DFT results

Formula, System, Theory, Remark, Migration energy for exchange with a neighbouring Ru vacancy [eV]
Ru-site In in amorphous Ru50Ti50, unweighted average over sites, PBEsol on r²SCAN geometries, not checked against measurements; a learned potential made the glass; some hops end in hardly any well; sites were chosen for an easy hop of the host's atom, 0.29
Ru-site Na in amorphous Ru80P20, unweighted average over sites, PBEsol on r²SCAN geometries, not checked against measurements; a learned potential made the glass; only 1 site gave a value; sites were chosen for an easy hop of the host's atom, 0.22